Computed values

crystal	case	theory	remark	interatomic distance r(Zn-S) for the bond to the departing group [Å]	imaginary-mode frequency νi (magnitude) [cm^-1]	length of the forming Zn–Br bond [Å]	angle between the incoming and leaving groups at the reaction center [deg]
third TS for oxidizing the Zn-S bond of the Zn(OH)(H2O)2-SH model of ZnS with Br2 in aqueous solution	3 further explicit waters, etchant at 1 mol/L, multistep oxidation; at this point: Zn-Br forms	B3LYP-D4/C-PCM	the vibrations don't confirm a saddle	2.275	29	3.174	70